Calculations on Ir2PtNiSi4 (Pm) (-3% biaxial strain in the (001) plane, other dimensions held) with DFT (PBEsol) yield an average nearest-neighbor distance ⟨dNN⟩ of 2.341 Å, a smallest first-neighbour distance of silicon of 2.311 Å and a longest Si–X distance (X = first-shell neighbor) of 2.675 Å.
Calculations on InGaAlAs3 (#44) with GW (G₀W₀@PBE) yield a calculated smallest valence-to-conduction band gap at the same k-point of 0.970 eV.
Calculations on In2GaPSb2 (#119) with DFT (r2SCAN) yield a unit-cell edge length a of 4.381 Å, a c lattice constant of 18.62 Å, a ρ_calc of 5.334 g/cm³, an average nearest-neighbor distance ⟨dNN⟩ of 2.632 Å, a smallest first-neighbour distance of antimony of 2.658 Å and a longest Sb–X distance (X = first-shell neighbor) of 2.796 Å.
Calculations on InAl4As3Sb2 (#160) with PET-OMat-S (machine-learned potential) (remark: without LO-TO splitting) yield a highest-frequency Γ mode without LO–TO splitting of 353 cm-1.
With DFT (PBEsol), we obtain for Zn2Ga2O5 (#194) (using the Zn2In2O5 cell parameters) a calculated smallest valence-to-conduction band gap at the same k-point of 0.662 eV.
Calculations on ZnCo2Ge (#225) with RPBE yield a net magnetization of 0.11 μ_B/atom.
With SevenNet-l3i5 (machine-learned potential), we obtain for In3GaN4 (#156) an average volume per atom of 15.0 Å³/atom.
With BLYP, we obtain for NaZnP (P63mc) an elastic stiffness constant C13 of 4.30 GPa, an elastic stiffness constant C33 of 49.62 GPa, an elastic stiffness constant C44 of 5.42 GPa and a Poisson's ratio (Hill) of 0.273.
Calculations on MoCr2Si6 (#21) with DFT (PBEsol) yield a unit-cell edge length a of 4.472 Å, a b of 7.702 Å, a c lattice constant of 6.406 Å, a ρ_calc of 5.547 g/cm³, an average nearest-neighbor distance ⟨dNN⟩ of 2.467 Å and a smallest first-neighbour distance of chromium of 2.446 Å.
Calculations on A15 Ti3Ir (#223) (uniaxial [111] strain of -2.4%, laterally clamped) with PET-MAD-S 1.6 (machine-learned potential) (remark: without LO-TO splitting) yield a highest-frequency Γ mode without LO–TO splitting of 319 cm-1.
Calculations on NbCr2Si6 (C222) (+2% biaxial strain in the (001) plane) with DFT (PBE) yield a unit-cell edge length a of 4.701 Å, a b of 8.041 Å, a c lattice constant of 6.369 Å, a ρ_calc of 5.040 g/cm³, an average nearest-neighbor distance ⟨dNN⟩ of 2.482 Å and a smallest first-neighbour distance of chromium of 2.451 Å.
With PET-OMat-S (machine-learned potential), we obtain for a two-dimensional crystal of InGaTe2 (remark: without LO-TO splitting) a highest-frequency Γ mode without LO–TO splitting of 231 cm-1.
Calculations on marcasite FeS2 (#58) (biaxially strained by +2% in the (001) plane, cell otherwise fixed) with DFT (r2SCAN) yield a strain energy per atom of 12.40 meV/atom and a half-trace of the in-plane stress tensor (compression negative) of 7.255 GPa.
With DFT (PBE), we obtain for MgCdZn2O4 (#6) (uniaxial [010] strain of +3.6%, laterally clamped) an average nearest-neighbor distance ⟨dNN⟩ of 2.041 Å, a smallest first-neighbour distance of magnesium of 1.983 Å and a longest Mg–X distance (X = first-shell neighbor) of 2.058 Å.
With HSE06@PBE, we obtain for Ge2Y2Te5 (P-3m1) a calculated smallest valence-to-conduction band gap at the same k-point of 1.332 eV.
Calculations on MgCdFeF6 (C2/c) with DFT (r2SCAN) yield a net magnetization of 0.44 μ_B/atom.
With DFT (r2SCAN), we obtain for V2O5 (I4/mmm) (at 10 GPa) a unit-cell edge length a of 4.906 Å, a c lattice constant of 8.296 Å, a ρ_calc of 3.025 g/cm³, an average nearest-neighbor distance ⟨dNN⟩ of 1.744 Å, a smallest first-neighbour distance of oxygen of 1.705 Å and a longest O–X distance (X = first-shell neighbor) of 1.774 Å. When V2O5 (rhombic, Pmmn) at ambient pressure is measured, the density is 3.357 g/cm³ (291 K).
With SevenNet-l3i5 (machine-learned potential), we obtain for PtAuCd2Ge2 (R-3m) (remark: without LO-TO splitting) a highest-frequency Γ mode without LO–TO splitting of 137 cm-1.
Calculations on a two-dimensional crystal of CdI2 with DFT (PBE) yield an IP of 6.42 eV.
Calculations on Ta2CSi (#25) with DFT (PBE) yield an average volume per atom of 14.6 Å³/atom.
Calculations on BaTiO3 (#6) (+1.5% isotropic strain within the (001) plane) with CHGNet 0.3.0 (machine-learned potential) yield a strain energy per atom of 2.924 meV/atom and a half-trace of the in-plane stress tensor (compression negative) of 1.229 GPa.
Calculations on KZnLaH6 (#156) with DFT (PBEsol) yield a unit-cell edge length a of 5.175 Å, a c lattice constant of 4.189 Å, a ρ_calc of 4.263 g/cm³, an average nearest-neighbor distance ⟨dNN⟩ of 1.963 Å, a smallest first-neighbour distance of hydrogen of 1.786 Å and a longest H–X distance (X = first-shell neighbor) of 1.840 Å.
With DFT (PBE), we obtain for Al3NPAs (#156) an average volume per atom of 18.0 Å³/atom.
With PET-OMat-S (machine-learned potential), we obtain for TiTa3Co8 (P-4m2) a formation energy from the elements of -0.25 eV per atom.
With DFT-LDA, we obtain for WSnTe4 (P-6m2) an average volume per atom of 26.2 Å³/atom.
Calculations on MnBO3 (#167) with DFT (PBE) yield an average volume per atom of 9.2 Å³/atom.
Calculations on ω-Ti with DFT-LDA yield a N(E) within ~0.2 eV of EF of 0.945 states/eV per atom and an avg. Fermi velocity vF of 2.242 10⁵ m/s.
With DFT (r2SCAN), we obtain for GaInO3 (#12) an average electron effective mass of 0.21 m₀.
With LAK, we obtain for In4GaP3Sb2 (#160) (-3% isotropic strain within the (11-20) plane) an average volume per atom of 28.5 Å³/atom.
Calculations on MgZnTe2O8 (#3) with RPBE (remark: doubtful: it includes the strain energy of another functional's geometry) yield a formation energy from the elements of -1.11 eV per atom.
Calculations on YAP (YAlO3) with SCAN (remark: doubtful: it includes the strain energy of another functional's geometry) yield a formation energy from the elements of -3.75 eV per atom. In the lab, it shows a formation enthalpy of -1813.4 kJ/mol, or -3.7589 eV/atom (perovskite, 298 K).
Calculations on orthorhombic SiS2 (at p = 4 GPa) with DFT (r2SCAN) yield an average electron effective mass of 0.59 m₀.